Task: estimate the DFT-HSE06 result for Sn₃In₃Sr₂BaH₃ (R3).
Answer: ρ 5.521 g/cm³, average nearest-neighbor distance 2.352 angstrom, unit-cell parameter a 8.143 angstrom, unit-cell edge length c 15.97 angstrom, average bond length from Ba to its 3 closest atoms 2.820 angstrom and average bond length from Sr to its 3 closest atoms 2.700 angstrom

Task: estimate the DFT-r2SCAN result for A15 NiV₃.
Answer: ρ 7.051 g/cm³, average nearest-neighbor distance 2.386 angstrom, unit-cell parameter a 4.636 angstrom and average bond length from V to its 14 closest atoms 2.694 angstrom
As measured, NiV3 (Pm-3n) has a = 4.701 Å (cubic).

Q: What does DFT-PBEsol give for La2Co5IrRh4 (C2/m)?
A: The ρ is 10.55 g/cm³, the average nearest-neighbor distance is 2.562 angstrom, the unit-cell parameter a is 9.959 angstrom, the unit-cell edge length b is 8.369 angstrom, the unit-cell edge length c is 5.098 angstrom and the ∠(a, c) of the conventional cell is 119.4 degrees.

Task: estimate the DFT-r2SCAN result for Sn₂YLa (Pm).
Answer: ρ 6.435 g/cm³, average nearest-neighbor distance 3.128 angstrom, average bond length from La to its 7 closest atoms 3.328 angstrom and average bond length from Y to its 7 closest atoms 3.317 angstrom

Task: estimate the DFT-HSE06 result for GaAl₃BaO₇ (P6₃).
Answer: ρ 4.665 g/cm³, average nearest-neighbor distance 1.880 angstrom, unit-cell parameter a 4.954 angstrom, unit-cell edge length c 13.40 angstrom, average bond length from Ga to its 4 closest atoms 1.974 angstrom and average bond length from Al to its 4 closest atoms 1.818 angstrom

Q: What does DFT-HSE06 give for Cs2CaI2Cl2 (I4/mmm)?
A: The ρ is 3.142 g/cm³, the average nearest-neighbor distance is 2.995 angstrom, the unit-cell parameter a is 6.257 angstrom, the unit-cell edge length c is 17.02 angstrom, the average nearest-neighbor distance for iodine atoms is 3.128 angstrom and the average nearest-neighbor distance for chlorine atoms is 2.676 angstrom.

Q: What does DFT-r2SCAN give for Ti6AlCdP (P-62c)?
A: The ρ is 5.034 g/cm³, the average nearest-neighbor distance is 2.629 angstrom, the unit-cell parameter a is 7.262 angstrom, the unit-cell edge length c is 6.610 angstrom, the average bond length from Cd to its 11 closest atoms is 2.893 angstrom and the average bond length from Al to its 11 closest atoms is 2.880 angstrom.

Q: What does DFT-r2SCAN give for LaYNb2O8 (I-4)?
A: The ρ is 5.664 g/cm³, the average nearest-neighbor distance is 1.963 angstrom, the unit-cell parameter a is 5.304 angstrom, the unit-cell edge length c is 11.29 angstrom, the average bond length from La to its 8 closest atoms is 2.476 angstrom and the average bond length from Y to its 8 closest atoms is 2.389 angstrom.